DFT results

W2RuN3 (R32, rhombohedral) by PBEsol -> volume per atom 10 Å3/atom
Ga2Zn2MgBa (P-3m1, trigonal) by r2SCAN -> ρ0λ along c 19.45 10⁻¹⁶ Ω m²